DFT results

When In-site Ga (Ga$_\text{In}$) in InLiOTe (space group Pmm2) (1 in 8) is calculated with MACE-MPA-0 (machine-learned potential) (remark: doubtful: it relaxed to a cell whose proportions differ from the given one's by over 8%), the substitution energy E$_{sub}$ is -0.47 eV. When C-site N (N$_\text{C}$) (site 1 of 6) in C$_{3}$MoSi$_{2}$ (space group P3m1) (1 in 24) is calculated with GGA-PBE, the substitution energy E$_{sub}$ is -1.53 eV.